According to HSE06 hybrid DFT, tetragonal Co2Ti3W (P4/mmm, no. 123) has a density of states within about 0.4 eV of the Fermi level of 0.615 states/eV per atom. At the r2SCAN meta-GGA level, Ca2AuAsO6 (C2/m) (remark: doubtful) shows a mean electron effective mass of 3.04 m_e. According to PET-OMat-S (machine-learned potential), Au substituting for Mg (AuMg) (8-fold site) in hexagonal ordered Mg0.625Zn0.375 (P63/mcm, no. 193) (1 out of 20) has a substitution energy of -0.80 eV. According to r2SCAN+D3(BJ), rhombohedral AgCu4Pt2(11-20) (R3m, no. 160) (6.7 Å thick film) has a work function of 4.57 eV. According to r2SCAN meta-GGA, a neutral C interstitial (C_i) in trigonal LaNO2Sc2 (P-3m1, no. 164) (supercell size: 54 atoms, reference: pure elements) has a formation energy of 3.86 eV. At the DFT-LDA level, orthorhombic ordered Ba0.5Sr0.5RuO3 (Imm2, no. 44) shows a density of states within about 0.4 eV of the Fermi level of 0.733 states/eV per atom, a spin polarisation near the Fermi level of -1.76 % and a largest spin moment on one atom of 0.613 μB. According to r2SCAN+rVV10, a (0001) slab of BaPb3 (thickness t ≈ 14 Å) has a calculated band gap of 0.00 eV. At the r2SCAN+rVV10 level, a neutral vacant Au site (VAu) (next to 10 Au and 2 Cu) in hexagonal Au5Cu (P-62m, no. 189) (Cu-rich limit, 36-atom supercell) shows a formation energy of 0.65 eV. According to r2SCAN meta-GGA, Li substituting for Cu (LiCu) in tetragonal Cu6MnO8 (I4/mmm, no. 139) (1 out of 12) has a lattice constant a of 6.379 Å, a lattice constant c of 9.038 Å, a mean distance from the doped site to its 4 nearest neighbours of 2.021 Å and a change in volume per atom of -0.619 %. According to r2SCAN+rVV10, tetragonal CrMoV2 (P4/mmm, no. 123) has a volume of 13.1 Å³/atom. At the GGA-PBEsol level, the (110) surface of NbRh4Al5 (P4/mmm) (6.3 Å film) shows a density of states within about 0.2 eV of the Fermi level of 0.621 states/eV per atom. According to HSE06 hybrid DFT, trigonal ordered Mg0.5Cd0.25Zn0.25O(11-20) (P3m1, no. 156) (6.7 Å thick film) has an ionization energy of 6.43 eV. According to GGA-PBEsol, orthorhombic AlCo2Cu3Ni6 (Immm, no. 71) has a density of states within about 0.4 eV of the Fermi level of 1.093 states/eV per atom, a spin polarisation near the Fermi level of -48.67 %, a largest spin moment on one atom of 1.489 μB and an energy of mixing from Ni6Cu5Al and Ni6Co5Al in the Immm structure of 28.72 meV/atom. According to GGA-PBEsol, tetragonal Al2GeMgN4(100) (I-42m, no. 121) (9.0 Å thick film) has an electron affinity of 5.98 eV. At the PBEsol+D3 level, Br substituting for Te (BrTe) in orthorhombic ordered GaTe0.25Se0.75 (Pmn21, no. 31) (1 out of 4) (remark: doubtful) shows a calculated widest gap near the Fermi level of 0.428 eV. According to r2SCAN+D3(BJ), a neutral H interstitial (H_i) in rhombohedral MoS4Ta (R3m, no. 160) (24 atoms per supercell) has a density of states within about 0.4 eV of the Fermi level of 0.234 states/eV per atom.